Simulation summary

formula; system; functional; remark; energy change of the reaction (products minus reactants) [eV]
dangling bond on a germanium atom with two Ge and one O nearest neighbors, in the vicinity of the Al2O3/Ge(001) interface; 0.3 Å into the Ge from interface 2, the lower (001) face of Ge against Al2O3, total charge +1, reaction: Ge-H → bare Ge + H in a nearby bond; r2SCAN meta-GGA; "one path at one site in one model; a carrier stays in the bands, so the reacting atoms have another charge; not checked against measurements"; 1.41
an O vacancy near the interface of monoclinic HfO2(001) on amorphous SiO2; 0.6 Å into the amorphous SiO2 from interface 1, total charge 0, reaction: the O vacancy + H2 → 2 H on its cations; HSE06 hybrid DFT; "one path at one site in one model; not checked against measurements"; -1.52
a regular In-O bond near the interface of amorphous Al2O3 on amorphous In3GaZn2O8; 1.7 Å into the amorphous In3GaZn2O8 from interface 1, total charge 0, reaction: among the atoms of In-O + HF, a step that breaks In-O, Zn-O, O-Al and O-H and forms Ga-F, In-O, In-O and O-H; r²SCAN+rVV10; "one path at one site in one model; not checked against measurements"; -0.90
a Si dangling bond (backed by one Ge, one O and one Si) near the interface of HfO2/SiO2 on Si0.75Ge0.25(001) strained to Si; 0.6 Å into the Si0.75Ge0.25 from interface 1, the upper (001) face of Si0.75Ge0.25 against SiO2, total charge 0, reaction: Si• + HCl → Si-Cl + H; HSE06 hybrid DFT; "one path at one site in one model; the molecule starts bonded to another atom; the released atom ends up bonded, not free; an end point may not be fully relaxed; the products have a lower arrangement; not checked against measurements"; 0.66
oxygen vacancy near the a-HfO2/a-InGaZnO4 interface; 0.0 Å into the amorphous HfO2 from interface 1, total charge +1, reaction: H in the O vacancy → the vacancy + H on a nearby anion; HISS; "one path at one site in one model; an end point may not be fully relaxed; may include a change elsewhere in the stack; the path dips below its start; not checked against measurements"; 0.00
ordinary Hf–O bond in the vicinity of the interface of amorphous HfO2 on amorphous InGa3Zn2O8; 1.6 Å into the amorphous HfO2 from interface 2, total charge 0, reaction: Hf-O + HF → Hf-F + H-O; r2SCAN meta-GGA; "one path at one site in one model; the start was held apart, and is no minimum; not checked against measurements"; -1.11
a regular O atom near the interface of amorphous SiO2 on amorphous InGaZnO4 (model 2); 4.2 Å into the amorphous InGaZnO4 from interface 1, total charge +1, reaction: O-H → H on another O, sought towards the channel's middle; HSE06 hybrid DFT; "one path at one site in one model; an end point may not be fully relaxed; not checked against measurements"; -0.77
As dangling bond (back-bonded to two Ga) near the Al2O3/As-terminated GaAs(001) interface; 0.7 Å into the GaAs from interface 1, the upper As-terminated (001) face of GaAs against Al2O3, total charge +1, reaction: As-H + H in a bond of the channel → bare As + H2; r2SCAN meta-GGA; "one path at one site in one model; the bonds that change differ from those named; an end point may not be fully relaxed; the path dips below its start; the reactants have a lower arrangement; not checked against measurements"; -0.77
vacant O site near the interface of SiO2 on 4H-SiC (0001) and (000-1); 0.9 Å into the amorphous SiO2 from interface 1, the Si face, (0001), of 4H-SiC against SiO2, total charge 0, reaction: Si-Si + H2O → Si-OH + H-Si; HISS; "one path at one site in one model; the bonds that change differ from those named; an end point may not be fully relaxed; not checked against measurements"; -0.48
non-defect Si–Si bond near the interface of Si(001) covered by Si4O5N2; 1.0 Å into the Si from interface 1, total charge 0, reaction: among the atoms of Si-Si + HCl, a step that breaks Si-Si and Cl-H and forms Si-H, Si-Cl and Si-H; HISS; "one path at one site in one model; not checked against measurements"; 0.30
S vacancy near the interface of amorphous Al2O3 on single-layer MoS2; 1.5 Å into the monolayer MoS2 from interface 1, total charge 0, reaction: the S vacancy + H2 → 2 H on its cations; r²SCAN+rVV10; "one path at one site in one model; not checked against measurements"; -0.26
near-interface N dangling bond with two Si back bonds for Si3N4 on polar-oriented GaN; 2.7 Å into the amorphous Si3N4 from interface 1, the Ga face, (0001), of GaN against Si3N4, total charge 0, reaction: N-H + H′2 → N-H′ + HH′; RPBE; "one path at one site in one model; the bonds that change differ from those named; not checked against measurements"; -1.11
a regular In-O bond near the interface of amorphous HfO2 on amorphous InGaZn4O7; 0.7 Å into the amorphous InGaZn4O7 from interface 2, total charge 0, reaction: among the atoms of In-O + H2O, a step that breaks Zn-O, O-Hf, Hf-O, Hf-O and O-H and forms In-O, Zn-O, Hf-O and O-H; RPBE; "one path at one site in one model; not checked against measurements"; -0.11
a regular Si-Si bond near the interface of SiO2 on Si0.75Ge0.25(001) strained to Si; 1.6 Å into the Si0.75Ge0.25 from interface 1, total charge 0, reaction: Si-Si + HCl → Si-Cl + H-Si; HISS; "one path at one site in one model; not checked against measurements"; 0.48
a Ga dangling bond (backed by three N) near the interface of SiO2 on the polar faces of GaN; 0.7 Å into the GaN from interface 1, the Ga face, (0001), of GaN against SiO2, total charge 0, reaction: among the atoms of Ga• + HCl, a step that breaks O-H and forms Ga-Cl; RPBE; "one path at one site in one model; the products have a lower arrangement; not checked against measurements"; 1.04
silicon dangling bond with two O back-bonds and one Si back-bond near the SiO2/Si(111) interface; 1.4 Å into the amorphous SiO2 from interface 1, total charge 0, reaction: Si• + NH3 → Si-NH2 + H; HSE06 hybrid DFT; "one path at one site in one model; the released atom ends up bonded, not free; an end point may not be fully relaxed; the path dips below its end; not checked against measurements"; -0.85
C DB backed by three Si atoms near the 4H-SiC(0001)/Al2O3 interface; 1.0 Å into the 4H-SiC from interface 2, the C face, (000-1), of 4H-SiC against Al2O3, total charge +1, reaction: among the atoms of C-H + H in a bond of the channel, a step that breaks C-Si, C-H and Si-H and forms C-H, C-Si and O-Al; HSE06 hybrid DFT; "one path at one site in one model; this method missed its lab check"; 0.45
Si2N2O on Si(001); Si dangling bond (backed by three Si, a centre of the Pb family) near the interface, 0.8 Å into the Si from interface 1, total charge 0, reaction: Si-H + HF → Si-F + H2; HSE06 hybrid DFT; "one path at one site in one model; an end point may not be fully relaxed; the path dips below its start; not checked against measurements"; -0.83
O-vacancy defect near the interface between Al2O3 and Si(001); 0.2 Å into the amorphous Al2O3 from interface 1, the upper (001) face of Si against Al2O3, total charge 0, reaction: among the atoms of the O vacancy + H2, a step that breaks Si-Si, Al-O, O-Al, O-Al and H-H and forms Si-H, Si-H, Si-H and Al-H; r²SCAN+rVV10; "one path at one site in one model; not checked against measurements"; 0.55
a Si dangling bond (backed by three Si) near the interface of HfSiO4 on Si(001); 0.6 Å into the Si from interface 1, the upper (001) face of Si against HfSiO4, total charge 0, reaction: Si• + HF → Si-F + H; HSE06 hybrid DFT; "one path at one site in one model; the released atom ends up bonded, not free; not checked against measurements"; 0.81
O vacancy near the interface of amorphous HfO2 on single-layer WSe2; 2.0 Å into the amorphous HfO2 from interface 1, total charge 0, reaction: the O vacancy + H2 → 2 H on its cations; RPBE; "one path at one site in one model; the start was held apart, and is no minimum; the H2 is bound to the site; not checked against measurements"; -1.49
non-defect O atom near the interface of a-InGaZnO4 with an a-Al2O3 overlayer; 6.4 Å into the amorphous InGaZnO4 from interface 1, total charge +1, reaction: among the atoms of O-H, a step that breaks In-O, Zn-O and O-H and forms Zn-O and O-H; HISS; "one path at one site in one model; not checked against measurements"; 0.29
2Si+1Al-backed N dangling-bond trap near Si3N4 on polar-face Al0.25Ga0.75N; 1.2 Å into the amorphous Si3N4 from interface 1, the metal face, (0001), of Al0.25Ga0.75N against Si3N4, total charge 0, reaction: N• + H2 → N-H + H; HISS; "one path at one site in one model; the released atom ends up bonded, not free; an end point may not be fully relaxed; the start is hardly a minimum; the path dips below its end; not checked against measurements"; -0.78
a regular Si-O bond near the interface of orthorhombic Hf0.5Zr0.5O2(100) on amorphous SiO2; 0.6 Å into the amorphous SiO2 from interface 1, total charge 0, reaction: among the atoms of Si-O + HF, a step that breaks Hf-O, Hf-O, Si-O, Si-F and O-H and forms Hf-O, Hf-O, Si-F, Si-O and O-H; r2SCAN meta-GGA; "one path at one site in one model; may include a change elsewhere in the stack; not checked against measurements"; 1.94